Simulation summary

crystal	system	theory	lowest Wiberg bond order from Co to ammonia	highest Wiberg bond order from Co to ammonia	Co–hydroxido Wiberg BO
dication [Co(NH₃)₅(OH)]²⁺ in water	octahedral, singlet	ωB97M-V/SMD//B3LYP-D4 with no outer waters	0.35	0.39	0.47